DFT results

* Ag4In [No. 187]: DFT (PBE) (remark: doubtful: it includes the strain energy of another functional's geometry) formation enthalpy 0.06 eV/atom
* Rh2CoNiAl4 [No. 123]: DFT (PBEsol) computed bandgap 0.00 eV
* MgSnS2 [No. 123]: DFT (PBE) D_calc 3.948 g/cm3, mean nearest-neighbor separation 2.791 Å, lattice parameter along the a axis 3.951 Å, unit-cell parameter c 5.582 Å, average of the 6 shortest interatomic distances from the S site 2.793 Å
* In2GaP2As [No. 44]: r2SCAN meta-GGA (remark: without LO-TO splitting) highest Γ-point phonon frequency 339 cm^-1